First-principles data

compound & space group & system & method & remark & result & experimental value \\
\hline
Ga$_{4}$P$_{2}$AsSb & Cm & - & GFN1-xTB (tight binding) & - & Hill-averaged shear modulus G$_{H}$ 31.28 GPa; Young's modulus (Voigt–Reuss–Hill average) 80.35 GPa; ν (Hill average) 0.284; Vickers hardness H$_{V}$ from an empirical formula 4.723 GPa; isotropic aggregate V$_{P}$ 4.756 km/s; transverse acoustic velocity v$_{T}$ in polycrystalline form 2.610 km/s & - \\
HfZr$_{3}$Ti$_{2}$N$_{6}$ & Amm2 & +1.5% (001) biaxial strain & MACE-MPA-0 (machine-learned potential) & - & strain-induced change in total energy 8.205 meV atom⁻¹; avg. in-plane stress (+ = tension) 7.421 GPa & - \\
pyrite titanium(IV) oxide & - & - & PBEsol & - & bulk modulus 261 GPa & TiO2 (rutile, P42/mnm): bulk modulus = 215.5 GPa (adiabatic, ultrasonic) \\
PtNi$_{2}$CuAl$_{2}$ & P4mm & - & WC & doubtful: it includes the strain energy of another functional's geometry & formation energy -0.44 eV per atom & - \\
Sn$_{2}$GeSiO$_{8}$ & Pm & +3% biaxial strain in (001), no Poisson relaxation & SevenNet-l3i5 (machine-learned potential) & - & strain-induced change in total energy 26.94 meV atom⁻¹; avg. in-plane stress (+ = tension) 12.66 GPa & - \\
YAlBN$_{3}$ & Cmcm & - & r2SCAN+rVV10 & - & calculated E$_{gap}$ 0.97 eV & - \\
MgHgH$_{3}$F & Amm2 & at 2 GPa & HSEsol & - & calculated minimum direct band gap 1.579 eV & - \\
SiCO4 & C2221 & -3.6% uniaxial strain along [001] & PBE+D3 & - & m$_{e}$* 0.57 m0 & - \\
CoNi2Cu & P2/m & - & LDA & - & total magnetic moment per atom 0.71 μB/atom & - \\
ordered Ga$_{0.5}$Al$_{1.5}$O$_{3}$ & Pm & - & PBE & - & formation energy -2.60 eV per atom & - \\
VOCl$_{3}$ & P4$_{2}$/mnm & at 1.5 GPa & r2SCAN+rVV10 & - & volume 18.8 Å^3/atom & - \\
Ag2Co2Ge2O7 & Ama2 & - & PBE+U & - & maximum atom-resolved spin moment 2.680 μB & - \\
ordered In$_{0.5}$Al$_{0.5}$ & R$\bar{3}$m & - & PBE & doubtful & ⟨v$_{F}$⟩ 13.75 10⁵ m/s & - \\
HfTi3O8 & C2/m & +2% biaxial strain in the (100) plane & PBEsol & - & volume 11.0 Å^3/atom & - \\
Ti3Nb2N5 & Immm & -1% biaxial strain in the (001) plane & PET-MAD-S 1.6 (machine-learned potential) & - & strain-induced change in total energy 3.012 meV atom⁻¹; avg. in-plane stress (+ = tension) -4.859 GPa & - \\
CeB5C & P4mm & - & MACE-MPA-0 (machine-learned potential) & - & volume 9.5 Å^3/atom & - \\
InGa$_{2}$N$_{2}$As & Imm2 & - & PBE & - & DOS within ~0.2 eV of E$_{F}$ 0.153 states/eV per atom & - \\
PtNiGe2 & Pmc21 & +1.2% biaxial strain in the (001) plane & PBEsol & - & DOS within ~0.2 eV of E$_{F}$ 0.294 states/eV per atom; avg. in-plane stress (+ = tension) 2.132 GPa & - \\
Ba$_{3}$Ti$_{3}$O$_{8}$ & C2/m & [100] axis strained uniaxially by +2% & r2SCAN & - & total magnetic moment per atom 0.14 μB/atom & - \\
Co3 N1 Pb1 & #221 & - & PBEsol & - & transverse acoustic velocity v$_{T}$ in polycrystalline form 2.505 km/s; Debye temperature (elastic) 369.9 K & - \\
Ti & Fm-3m & - & PBE & - & ρ 4.570 g/cm^3; average distance from each atom to its closest neighbor 2.908 Å; lattice parameter along the a axis 4.113 Å; shortest distance between titanium and a neighbouring atom 2.908 Å & Ti (P63/mmc): density = 4540 kg/m³, or 4.54 g/cm³ (at STP); Ti (fcc, Fm-3m): a = 4.02 Å (film, nanostructure, nanocrystalline, initial growth stage, ion-beam sputtered) \\
Ti$_{3}$InO$_{6}$ & R3 & - & PBEsol & - & DOS within ~0.2 eV of E$_{F}$ 0.551 states/eV per atom; spin polarisation in the vicinity of the Fermi level 41.31 %; maximum atom-resolved spin moment 0.798 μB & - \\
cadmium monoantimonide (CdSb) & Pbca & +1.5% biaxial strain in (001), no Poisson relaxation & PET-OMAD-S (machine-learned potential) & - & strain-induced change in total energy 4.199 meV atom⁻¹; avg. in-plane stress (+ = tension) 1.524 GPa & - \\
BaSrTi2O6 & I4mm & -2% uniaxial strain along [100] & PBE & - & m$_{e}$* 0.58 m0 & - \\